First-principles data

Formula & Space group & Functional & Result \\
\hline
rhombohedral Y2W2O7 (20-25) surface & R3m & r²SCAN & surface energy 0.95 J/m2 \\
rhombohedral Sc2ZrCo9 (10-14) surface & R-3m & r²SCAN & work function 3.50 eV \\